Calculated properties

* In0.4375Ga0.5625As/Al0.3125Ga0.6875P0.6875Sb0.3125 on GaAs(001): HSE06 + SOC conduction band step from In$_{0.4375}$Ga$_{0.5625}$As to Al$_{0.3125}$Ga$_{0.6875}$P$_{0.6875}$Sb$_{0.3125}$ 0.604 eV, valence band step from Al$_{0.3125}$Ga$_{0.6875}$P$_{0.6875}$Sb$_{0.3125}$ to In$_{0.4375}$Ga$_{0.5625}$As 0.116 eV, computed bandgap of In$_{0.4375}$Ga$_{0.5625}$As 0.784 eV, computed bandgap of Al$_{0.3125}$Ga$_{0.6875}$P$_{0.6875}$Sb$_{0.3125}$ 1.50 eV
* In$_{0.5}$Ga$_{0.5}$As/Al$_{0.75}$Ga$_{0.25}$As$_{0.5}$Sb$_{0.5}$ heterostructure, coherently strained to (001)-oriented InP: HSE06 + SOC conduction band step from In$_{0.5}$Ga$_{0.5}$As to Al$_{0.75}$Ga$_{0.25}$As$_{0.5}$Sb$_{0.5}$ 0.960 eV, valence band step from Al$_{0.75}$Ga$_{0.25}$As$_{0.5}$Sb$_{0.5}$ to In$_{0.5}$Ga$_{0.5}$As -0.0542 eV, computed bandgap of In$_{0.5}$Ga$_{0.5}$As 0.652 eV, computed bandgap of Al$_{0.75}$Ga$_{0.25}$As$_{0.5}$Sb$_{0.5}$ 1.56 eV